Calculated properties

[r2SCAN] PtMo2Nb [Ama2, No. 40], (110) surface plane, film 8.2 angstroms in thickness: γ_surf = 2.66 J m-2
[PBEsol] Ru2Mo4NbTi [R-3m, No. 166], (10-10) surface plane, film 3.8 angstroms in thickness: γ_surf = 2.75 J m-2
[PBEsol] MoCuO4-III [P-1, No. 2], (010) surface plane, film 9.7 angstroms in thickness (remark: not the ground state): γ_surf = 0.81 J m-2
[PET-OMAD-S (machine-learned potential)] ZrS [P4/nmm, No. 129], (100) surface plane, film 12.5 angstroms in thickness: γ_surf = 1.37 J m-2
[PBEsol] Ga4InPAs4 [Imm2, No. 44], (100) surface plane, film 8.1 angstroms in thickness: γ_surf = 0.66 J m-2
[r2SCAN] Mn2NbZr [Fm-3m, No. 225], (110) surface plane, film 4.4 angstroms in thickness: γ_surf = 1.52 J m-2
[SG4] Al5NiCo4 [P4/mmm, No. 123], (110) surface plane, film 8.0 angstroms in thickness (remark: doubtful: it includes the strain energy of another functional's geometry): γ_surf = 2.37 J m-2
[HSE06] FeScC2 [P4/nmm, No. 129], (100) surface plane, film 6.6 angstroms in thickness (remark: doubtful: it includes the strain energy of another functional's geometry): γ_surf = 1.59 J m-2
[N12] BiIrO4 [P21/c, No. 14], (001) surface plane, film 11.0 angstroms in thickness (remark: doubtful: it includes the strain energy of another functional's geometry): γ_surf = 0.70 J m-2
[HSE06] YPt5Al2 [I4/mmm], (100) surface, 10.2 Å film (remark: doubtful: it includes the strain energy of another functional's geometry): γ_surf = 1.84 J m-2
[PET-MAD-S 1.6 (machine-learned potential)] TiZr2HfN4 [P3m1, No. 156], (11-20) surface plane, film 6.2 angstroms in thickness: γ_surf = 2.57 J m-2
[MACE-MPA-0 (machine-learned potential)] Au6Cu3Ga2 [P-1], (100) surface, 4.6 Å film: γ_surf = 0.77 J m-2
[r2SCAN+rVV10] PtCa2O4 [Pbam, No. 55], (100) surface plane, film 11.4 angstroms in thickness: γ_surf = 2.22 J m-2
[HISS] AlGaIn2Te4 [C2, No. 5], (100) surface plane, film 10.5 angstroms in thickness (remark: doubtful: it includes the strain energy of another functional's geometry): γ_surf = 0.30 J m-2
[r2SCAN] HfN [P63/mmc, No. 194], (10-10) surface plane, film 13.5 angstroms in thickness: γ_surf = 2.21 J m-2
[HSE06] Cu2BaSe2 [Pnma, No. 62], (001) surface plane, film 16.0 angstroms in thickness (remark: doubtful: it includes the strain energy of another functional's geometry): γ_surf = 0.66 J m-2
[PET-OMAD-S (machine-learned potential)] In3Ag8 [C2/m, No. 12], (100) surface plane, film 4.5 angstroms in thickness: γ_surf = 1.06 J m-2
[PBEsol] KTe [P63/mmc, No. 194], (11-20) surface plane, film 11.1 angstroms in thickness: γ_surf = 0.23 J m-2
[PBEsol] YFe6Si6 [P6/mmm], (10-11) surface, 11.1 Å film: γ_surf = 2.25 J m-2
[r2SCAN] Ga3ZnY [I4mm, No. 107], (100) surface plane, film 10.4 angstroms in thickness: γ_surf = 0.81 J m-2
[SCAN] TiHfB4 [I-4m2, No. 119], (100) surface plane, film 9.5 angstroms in thickness (remark: doubtful: it includes the strain energy of another functional's geometry): γ_surf = 3.79 J m-2
[PET-MAD-S 1.6 (machine-learned potential)] In5AgMg4 [P4/mmm, No. 123], (110) surface plane, film 9.1 angstroms in thickness: γ_surf = 0.62 J m-2
[HSE06] Cu8Co [I4/mmm, No. 139], (110) surface plane, film 10.6 angstroms in thickness (remark: doubtful: it includes the strain energy of another functional's geometry): γ_surf = 1.42 J m-2
[r2SCAN] CaNbRh2 [P4/mmm], (110) surface, 6.7 Å film: γ_surf = 1.42 J m-2
[PET-MAD-S 1.6 (machine-learned potential)] Ba4SiGe [R-3m, No. 166], (10-10) surface plane, film 9.6 angstroms in thickness: γ_surf = 0.43 J m-2
[HISS+SOC] CuYSTe [P21/c, No. 14], (010) surface plane, film 11.0 angstroms in thickness (remark: doubtful: it includes the strain energy of another functional's geometry): γ_surf = 0.83 J m-2
[PET-OMat-S (machine-learned potential)] DyAgSb2 [P4/nmm], (100) surface, 4.3 Å film: γ_surf = 0.68 J m-2
[HSE06] MgBa2O3 [C2/c, No. 15], (001) surface plane, film 12.5 angstroms in thickness: γ_surf = 0.70 J m-2
[HISS] Al2Ga2Mg [I4/mmm, No. 139], (100) surface plane, film 4.1 angstroms in thickness (remark: doubtful: it includes the strain energy of another functional's geometry): γ_surf = 0.86 J m-2
[LDA+SOC] Rh2CeGe2 [I4/mmm, No. 139], (100) surface plane, film 8.2 angstroms in thickness (remark: doubtful: it includes the strain energy of another functional's geometry): γ_surf = 1.79 J m-2
[r2SCAN] CaCsSbCl6 [P312, No. 149], (11-20) surface plane, film 14.0 angstroms in thickness: γ_surf = 0.18 J m-2
[r2SCAN] FeNi [I41/amd, No. 141], (101) surface plane, film 12.5 angstroms in thickness: γ_surf = 2.71 J m-2